gas-phase reaction SiH2F2 → SiHF + HF by transition-state theory on ωB97M(2)//PBE0-D3(BJ) with Lindemann falloff (remark: the same calculation in ωB97M-V missed its lab check on main-group rates) → log10 of the rate constant in s⁻¹ at 300 °C in 100 Pa of N$_2$ -20.4
fluorinated beta-Ga$_2$O$_3$(010), 11.6 F/nm², reaction Ga* + 3 F* + HCOOH(g) → Ga vacancy + GaF2(HCOO)(g) + HF(g) at a top Ga atom (originally bonded to 3 F and 2 O), 1.37 nm² cell by r²SCAN+rVV10 (remark: this method missed its lab check on which materials etch; the surface is metastable, as it has a lower form) → energy change of the overall reaction per etched atom 4.50 eV
amorphous InGaZnO$_4$, In atom (bonded to 4 O; 3.28 Å from the defect) at an O vacancy holding one H (charge -1; as H on metal; the missing O was bonded to 2 Ga and 1 Zn; nearest metals Zn at 1.6 Å, Ga at 1.8 Å, Ga at 1.9 Å, Zn at 3.2 Å and In at 3.3 Å) by r2SCAN (remark: such values missed their lab check, which had only other elements; a learned potential made the glass; it may ionize in a larger cell; metals trap two of the electrons, and in HSE06 such forms are almost never as stable as charge +1) → ¹¹⁵In C_Q -223 MHz, EFG tensor asymmetry 0.83
the reaction RuF4* → RuF3* + F* on Ru/Si-terminated CsCl-type RuSi(110) by rev-vdW-DF2 (remark: this method missed its lab check; the barrier may be too low, as DFT didn't follow the whole path; the barrier may be far too high, as the path may not begin at the reactant's lowest pose) → E$_a$ from the adsorbed reactant 0.68 eV
adlayer of tmm on Ru(10-15), 1.35 nm² cell, tmm: trimethylenemethane by optB88-vdW//rev-vdW-DF2 (remark: lies above a mixture of thinner and denser layers in rev-vdW-DF2) → adsorbate formation energy averaged over the layer, 2.2 nm⁻², with chemical potentials set by CH$_4$(g) and H$_2$(g) 2.19 eV
LaSi$_2$ [No. 141], jump of one matrix lanthanum atom into an adjacent vacant lanthanum site, 4.07 Å jump with fractional vector 0, -0.5, 0.25 by r2SCAN (remark: not checked against measurements) → energy barrier E$_b$ 3.28 eV
amorphous SiBCN with 8% H (modelled as Si28B24N54C8H10), reaction B-N + H2O → B-OH + H-N of one molecule with one B-N bond, at one 1.44 Å bond picked for a low product, with the attacked B bonded to 2 N and 1 C, and the leaving N to 1 H and 2 B at angles of 104° and 114° to the bond by PBE0-D3(BJ) on r²SCAN+rVV10 geometries (remark: barely checked against measurements; the glass is a bond-switching model; this glass's gap and easiest reactions may be those of defects; probably about 0.2 eV too low, to judge by coupled cluster on molecules) → energy of the transition state with respect to the separated reactants (free molecule and glass) 1.10 eV, energy barrier relative to the most stable pre-reaction complex at the bond 1.25 eV
BH$_3$/Si(111):H, with each top-layer Si bonded to a single H, coverage 0.87 per nm², intact by r²SCAN+rVV10 → shortest interfacial B-Si bond, adsorbate B to substrate Si 2.22 Å, shortest interfacial B-H bond, adsorbate B to substrate H 1.29 Å, maximum adsorption-induced B–H bond length change 0.031 Å
interstitial H in a non-crystalline In-Ga-Zn mixed oxide (In:Ga:Zn = 2:3:1 by moles of metal), mean over O sites bonded to 2 In + 2 Ga by r2SCAN (remark: a learned potential made the glass; not checked against measurements) → energy offset from the mean O site, q = +1 0.21 eV
Ni(tmeda) adsorbed on Al/Ni-terminated NiAl(110), tmeda: tetramethylethylenediamine by optB88-vdW//rev-vdW-DF2 (remark: the same calculation in rev-vdW-DF2 missed its lab check) → formation energy taking Ni(s), CH$_4$(g), NH$_3$(g) and H$_2$(g) as the reference states 4.54 eV
amorphous In-Ga-Zn-O (In:Ga:Zn = 4:1:1), O atom (neighbours Zn at 2.08 Å (which has 4 O), In at 2.09 Å (6 O), In at 2.11 Å (5 O), In at 2.21 Å (6 O)), defect-free, quenched sample 3, 1 eV broadening, energy scale calibrated to ZnO's measured peak by r²SCAN with a full core hole (remark: such values missed their lab check; a learned potential made the glass) → rising-edge energy at 0.25 Mb in the O K-edge absorption spectrum 531.94 eV, O K-edge XAS intensity-weighted average energy (IWAE, 528–548 eV) 538.43 eV, position of the 1st of 2 absorption peaks at the O K edge 533.5 eV, energy of the 2nd of 2 peaks in the O K-edge XANES 539.4 eV
Al(N(CH3)2)Cp adsorbed on Al/Ir-terminated IrAl(110) by rev-vdW-DF2 → nearest-neighbour Al_ads–Ir_surf distance 2.51 Å, nearest-neighbour distance from adsorbate Al to surface Al 2.57 Å, nearest-neighbour C_ads–Ir_surf distance 2.22 Å, nearest-neighbour C_ads–Al_surf distance 2.32 Å, d_Al–N of the adsorbed species 1.81 Å, d_C–N of the adsorbed species 1.45 Å